Simulation summary

Within TASK, oxygen vacancy near the a-La₂O₃/a-SiO₂ interface (0.3 Å into the amorphous SiO2 from interface 1) (remark: one site in one model; shallow levels aren't counted) is found to have a most stable defect charge state with the Fermi energy at the amorphous La₂O₃ valence-band edge of 2 e and a stable charge state at the CBM of amorphous La₂O₃ of 0.00 e.